According to revTPSS, tetragonal Pt₅PdZn₄ (#123) (remark: doubtful: it includes the strain energy of another functional's geometry) has a formation enthalpy of -0.5 eV/atom. According to MACE-MPA-0 (machine-learned potential), orthorhombic Bi₄S₂SeTe₃ (#44) (remark: without LO-TO splitting) has a highest-frequency Γ mode without LO–TO splitting of 211 cm⁻¹. At the rMS-RPBEl level, orthorhombic Au₂CuAlTe₄ (#39) (at 1.5 GPa) shows a N(E) within ~0.4 eV of EF of 0.506 states/eV per atom. At the r²SCAN level, orthorhombic SrPtO₃ (#74) (remark: doubtful) shows a me* of 2.04 m0. At the TASK level, monoclinic SnAsS₃ (#12) shows an onset energy of strong light absorption (abs. coeff. 10/μm) of 2.418 eV, a 589 nm reflectivity of 30.50 %, a n(589 nm) of 3.467 and an absorption index k at 193 nm of 1.725. At the HSE06 level, orthorhombic Bi₂TeO₆ (#64) (+1% uniaxial strain along [010]) shows a calculated smallest valence-to-conduction band gap at the same k-point of 2.835 eV. According to MACE-MPA-0 (machine-learned potential), monoclinic Ba₂Y₂O₅ (#12) (remark: without LO-TO splitting) has a highest-frequency Γ mode without LO–TO splitting of 483 cm⁻¹. According to SevenNet-l3i5+D3(BJ) (machine-learned potential), monoclinic CCl₃F₃Si (#12) (at 1 GPa) (remark: without LO-TO splitting) has a highest-frequency Γ mode without LO–TO splitting of 1134 cm⁻¹. According to rev-vdW-DF2, orthorhombic WTaRe₂Te₈ (#44) has a V/N of 26 Å³/atom. According to r²SCAN, trigonal Mg₆S₂SeTe₃ (#156) has a volumetric mass density of 3.271 g/cm³, a mean nearest-neighbour distance of 2.568 angstrom, a lattice parameter a of 4.321 angstrom, a lattice constant c of 21.09 angstrom and an average nearest-neighbor distance at the 4-coordinate Mg site of 2.650 angstrom. At the LDA level, tetragonal Mg₂HfPb (#123) shows a N(E) within ~0.2 eV of EF of 0.434 states/eV per atom and an average electron speed at the Fermi level of 6.066 10⁵ m/s. At the r²SCAN level, tetragonal Ca₃SnSe₄ (#123) shows a c33 of 118.0 GPa, a c44 of 23.13 GPa, a ν_VRH of 0.239, a vL (polycrystal) of 4.720 km/s, a polycrystalline transverse sound velocity of 2.763 km/s and a Debye characteristic temperature from elastic data of 305.4 K. According to r²SCAN, Mn5Ni (P-62m) has a V/N of 10 Å³/atom. According to optB88-vdW, SrAuCu4 (P-6m2) (remark: doubtful: it includes the strain energy of another functional's geometry) has a formation enthalpy of -0.2 eV/atom. At the rev-vdW-DF2 level, trigonal InSbSe₂Te (#156) shows a compression modulus of 33 GPa. At the r2SCAN+SOC level, cubic MoMnFeZn (#216) (on the lattice of MoMnFeAl) (remark: doubtful) shows a N(E) within ~0.2 eV of EF of 0.461 states/eV per atom, a largest local spin magnetic moment μ_spin of 3.161 μB and a largest single-atom μ_orb (magnitude) of 0.051 μB.